Calculated properties

[MACE-MPA-0+D3(BJ) (machine-learned potential)] YPSe4 (P-1), at 1 GPa (remark: without LO-TO splitting): top zone-centre optical mode = 430 cm^-1